Computed values

When the reaction RhF₂Cl(g) → RhF₂(g) + Cl(g) is calculated with r2SCAN-D4//ωB97X-D3(BJ) (remark: not checked against measurements), the D_0 is 2.56 eV.

When the reaction CClBr₂I(g) → CBr₂I(g) + Cl(g) is calculated with r2SCAN-D4//ωB97X-D3(BJ) (remark: not checked against measurements), the D_0 is 2.69 eV.

When cleavage of the HfO(OH)–OH bond in gas-phase HfO(OH)₂ is calculated with CCSD(T)//ωB97X-D3(BJ) (remark: not checked against measurements), the D_0 is 5.17 eV.

We ran CCSD(T)//ωB97X-D3(BJ) on the gas-phase diatomic AlS dissociating to Al + S (remark: not checked against measurements) and found that its D_0 is 4.11 eV.